1. In-Ga-Zn oxide (amorphous, 1:2:1 metal atomic ratio), O atom (bonded to 1 In and 2 Ga; to 1 In and 3 Ga without the defect; 2.98 Å from the defect) at an O vacancy holding one H (charge -1; as H on metal; the missing O was bonded to 1 In and 2 Ga; nearest metals In at 1.6 Å, Ga at 1.7 Å, Ga at 2.0 Å, Zn at 3.4 Å and In at 3.8 Å): LAK on r2SCAN geometries (remark: such values missed their lab check; a learned potential made the glass; metals trap two of the electrons, and in HSE06 such forms are almost never as stable as charge +1) ¹⁷O quadrupole coupling C_Q (eQV_zz/h) 4.57 MHz
2. clean TiN(100), bis(ethylcyclopentadienyl)ruthenium adsorbed on a full inhibitor layer of hexafluoroacetylacetone (enol) (bound by Hhfac → C5HO2F6* + ½ H2; 2.8 per nm²), 1.78 nm² surface unit cell: transition-state theory on r2SCAN+rVV10 (remark: not checked against measurements; its electronic state is in doubt; with estimated vibrations) log10 of the first-order rate constant for molecular desorption in s⁻¹ at 150 °C 11.9